Task: estimate the r2SCAN result for (110)-oriented GaP covered with 1-plane Si, then H, then Al.
Answer: n-type Schottky barrier height 0.940 eV

Q: What does r2SCAN+rVV10 give for BaMnCuP2 (I-4m2)?
A: The V/N is 20.0 Å^3/atom.